First-principles data

When the reaction Ru(C2H5)Cp(CO)2* → RuCp(CO)2* + C2H5* on Ru(0001) precovered with 10.1 O per nm² (A = 1.59 nm²) is calculated with harmonic transition-state theory on rev-vdW-DF2 (remark: this method missed its lab check on clean surfaces' barriers; may be too fast, as any rise to the separated fragments isn't counted), the log10 of the forward rate constant in s⁻¹ at 200 °C is 5.6, the log10 of the forward rate constant in s⁻¹ at 300 °C is 7.1 and the log10 of the forward rate constant in s⁻¹ at 400 °C is 8.1.
We ran harmonic transition-state theory on rev-vdW-DF2 on the reaction Al(CH3)2* → Al(CH3)* + CH3* on Mo(111) (remark: this method missed its lab check on barriers) and found that its log10 of the forward rate constant in s⁻¹ at 200 °C is 8.7, its log10 of the forward rate constant in s⁻¹ at 300 °C is 9.3, its log10 of the forward rate constant in s⁻¹ at 400 °C is 9.8 and its log10 of the reverse rate constant in s⁻¹ at 300 °C, per site at unit coverages is 8.5.